Calculated properties

ZnO:Al (P63mc, [Al] = 2.6×10²¹ cm⁻³, 6.25% of Zn sites), periodic charge-neutral doping, pristine r2SCAN lattice constants, SOC not included; LAK on r2SCAN geometries (remark: not checked against measurements); free electrons per dopant 1
an antiparallel bilayer of ZrSe2 in AbC AcB stacking, at +2% biaxial strain, sites lettered from the bottom, anions in capitals; HSE06 on r2SCAN+rVV10 geometries (remark: not checked against measurements); ΔV (electrostatic potential averaged over atomic sites, top layer − bottom layer) 32.4 mV